Calculated properties

[hybrid DFT (HSE06)] ferroelectric orthorhombic HfO2, Hf-site Mg, charge -1, spin 1/2, about C1 symmetry, nucleus: Hf with 7 O at 2.02 to 2.26 Å, 2.26 Å from the atom with the most spin (remark: this charge is never the stable one; the electron may be partly the host's own): net spin on the atom (in its Voronoi cell) = -0.011 electrons, net p spin on the atom (in its PAW sphere) = -0.001 electrons, net d spin on the atom (in its PAW sphere) = -0.011 electrons
[DD-PBE0 on HSE06 geometries] 4H-SiC, complex formed by Si-site P and a C-on-Si antisite defect, 4H polytype, charge 0, spin 1/2, on the quasi-cubic site of Si and the quasi-cubic site of Si, about C1 symmetry, nucleus: Si with 4 C at 1.88 to 1.89 Å, 2.67 Å from the atom with the most spin (remark: this charge is never the stable one): net spin on the atom (in its Voronoi cell) = 0.039 electrons
[r2SCAN on HSE06 geometries] ordered Hf0.5Zr0.5O2 (No. 7), complex formed by a H interstitial defect and Hf-site Ti, polar orthorhombic phase, Hf and Zr in alternate (001) planes, charge 0, spin 1/2, about C1 symmetry, nucleus: Hf with 7 O at 2.02 to 2.26 Å, 3.99 Å from the atom with the most spin: net spin on the atom (in its Voronoi cell) = 0.001 electrons
[PBEsol on HSE06 geometries] zinc-blende Si0.5Ge0.5, vanadium interstitial defect, an ordered alloy, charge +1, spin 2, about Td symmetry, nucleus: Ge with 4 Si at 2.40 Å, 6.21 Å from the atom with the most spin, mean of 24 alike (remark: the ground state is unsure; not a gapped ground state in this method): net spin on the atom (in its Voronoi cell) = 0.007 electrons